Calculated properties

Within r2SCAN+rVV10, TiWO4(31-1) in No. 12 is found to have a WF of 4.45 eV.